Simulation summary

When C on O's site in HfO2 (Pca21) (charge +3, spin 1/2, on the O site with 4 Hf at a mean 2.18 Å, about C1 symmetry, nucleus: Hf with 7 O at 2.02 to 2.28 Å, 3.21 Å from the atom with the most spin) is calculated with DD-PBE0 on HSE06 geometries (remark: the electron may be partly the host's own), the net spin on the atom (in its Voronoi cell) is 0.011 electrons.
When a single tungsten adatom on iridium (111) subjected to 3% in-plane biaxial compression is calculated with transition-state theory on r2SCAN+rVV10 (remark: not checked against measurements), the rate per path of hopping in the easiest direction (25 °C) is 620 s⁻¹, the rate per path of hopping in the easiest direction (100 °C) is 55000 s⁻¹, the rate per path of hopping in the easiest direction (250 °C) is 9.2e+06 s⁻¹ and the rate per path of hopping in the easiest direction (400 °C) is 1.6e+08 s⁻¹.
We ran ωB97M-V//r2SCAN+rVV10 on SiH2Cl2 adsorbed on α-cristobalite SiO2(101) with 2.4 OSiMe3 and 2.4 OH per nm² (coverage 0.61 per nm², intact) (remark: not checked against measurements; distant slab atoms move, so it may depend on the cell's size; one of several forms of this termination) and found that its adsorption energy (negative if bound) is -0.56 eV.
We ran PBEsol on the band of the bend of SiH bonded to Ge and two Si (mixed with the motion of the slab's own bonds; the lower in wavenumber of 2 such; one mode per cell) at the reacting site after the step SiH2* → SiH* + H* (bridging neighbouring atoms of two dimers in one row (Si and Ge)) on otherwise bare Si(001)-2×1 (computational cell 2.4 nm² in area) (remark: not checked against measurements; the product may have lower forms; rough, from few k-points) and found that its infrared intensity (per cell, summed over both in-plane directions) is 3.0 km/mol.
When the gas-phase reaction CH$_2$FCH$_2$⁻ (weakly bound complex) → CH$_2$F⁻ + CH$_2$ (parent molecule: 2-fluoroethyl radical) is calculated with ωB97M-V//ωB97X-D3(BJ) (remark: not checked against measurements), the dissociation energy at 0 K is 5.88 eV.
When thermal atomic layer deposition of Ru on Ru(0001) from Ru(CH$_2$CHCHCH$_2$)(CO)$_3$ and H$_2$O, with Ru(CH$_2$CHCHCH$_2$)(CO)$_3$ dosed first (doses: 10 Pa for 2 s then 100 Pa for 10 s, with 5 s purges) is calculated with a mean-field microkinetic model on r2SCAN+rVV10//rev-vdW-DF2 (worse than guessing on published processes) (remark: this model missed its lab check; the precursor already loosens a ligand as it lands; the model has no sink for the precursor's carbon, so any that stays limits growth; no growth of Ru, with solid C favoured; that may be false, as this functional puts deposition too far uphill), the net Ru growth per cycle (200 °C) is 0.00 atoms/nm² and the net Ru growth per cycle (300 °C) is 0.0089 atoms/nm².
We ran r2SCAN on an O atom (bonded to 2 In and 2 Ga at 1.88 to 2.40 Å) in a-In-Ga-O (cation ratio In:Ga = 1:1) (no defects, quench #4) (remark: such values missed their lab check; a learned potential made the glass) and found that its quadrupole coupling C_Q of ¹⁷O is -2.09 MHz and its field-gradient asymmetry η is 0.26.
We ran HISS on an O dangling bond backed by a single Al near the interface of amorphous Al$_2$O$_3$ deposited on monolayer WSe$_2$ (1.2 Å into the amorphous Al2O3 from interface 2, Fermi level at the VBM of monolayer WSe2, against H2 molecules) (remark: one site in one model; the defect moves or rebonds away from this site; not checked against measurements) and found that its formation energy from the H-passivated site (charge -1) is 1.64 eV.
When Br⁻ formation from gaseous WCl$_3$Br$_2$ by electron-induced ion-pair dissociation, leaving WCl$_3$Br⁺ is calculated with B2GP-PLYP-D3(BJ)//ωB97X-D3(BJ) (remark: not checked against measurements), the thermochemical threshold energy at 0 K is 6.95 eV.
We ran B2GP-PLYP-D3(BJ)//ωB97X-D3(BJ) on the appearance of Cl⁺ from gaseous GaCl$_2$(NH$_3$) under electron impact (co-products: GaCl(NH$_3$) + 2 e⁻) (remark: not checked against measurements) and found that its thermochemical threshold energy at 0 K is 15.43 eV.
We ran PBEsol ΔSCF on r2SCAN+rVV10 geometries on a Br atom (bonded to Ti of the surface) of reacted HBr (split into Br (on Ti) and H (on Ti)) on pristine TiN(100) (adsorption density 0.86 nm⁻²) (remark: its lab check passed, but had no case like this; other products may be lower) and found that its core-level Br 3d5/2 binding energy (from the Fermi level, calibrated to one measured line) is 68.38 eV.
We ran RPBE on rescaled rev-vdW-DF2 geometries on fluorine replacing one host atom in the outermost plane of the copper (111) surface (fluorine relaxes away from the ideal site) (remark: the same calculation in rev-vdW-DF2 missed its lab check on pure metals) and found that its substitution energy (F taken from gaseous HF minus ½ H2, Cu returned to solid Cu) is 0.42 eV and its segregation energy (from the like site 4.1 Å deep, negative if this site is favored) is -1.63 eV.